Computed values

Task: estimate the DFT-PBEsol result for Np3Sb4Y (space group Pm-3m).
Answer: V/N 28.6 A^3/atom

Task: estimate the DFT-HSE06 result for BaGe2Rh3 (space group P6/mmm).
Answer: Hill shear modulus 76.28 GPa, polycrystalline Young's modulus (Hill) 193.4 GPa, elastic tensor component C11 220.7 GPa, elastic tensor component C12 64.22 GPa, elastic tensor component C13 106.4 GPa and elastic tensor component C33 278.7 GPa